Simulation summary

MgTlI$_{3}$ [P2$_{1}$/m] by rVV10 => enthalpy of formation -1.17 eV/atom
LiZn2InSe4 [I-42m] by HSE06 hybrid DFT => enthalpy of formation -0.94 eV/atom
ordered Sn$_{0.5}$Ge$_{0.25}$Si$_{0.25}$ [P$\bar{4}$m2] by r2SCAN meta-GGA => enthalpy of formation 0.09 eV/atom
Pb$_{3}$PO$_{4}$F$_{3}$ [P1] by SevenNet-0 (machine-learned potential) => enthalpy of formation -2.08 eV/atom
TaVSn [Imma] by WC (remark: doubtful: it includes the strain energy of another functional's geometry) => enthalpy of formation 0.10 eV/atom
Cu$_{2}$GaGe$_{3}$ [P$\bar{4}$m2] by vdW-DF2 (remark: doubtful: it includes the strain energy of another functional's geometry) => enthalpy of formation 0.33 eV/atom
CsRb$_{2}$AgF$_{4}$ [Imm2] by PET-MAD-S 1.6 (machine-learned potential) => enthalpy of formation -2.42 eV/atom
CaZn2AlSi [I-4m2] by GAM => enthalpy of formation 0.10 eV/atom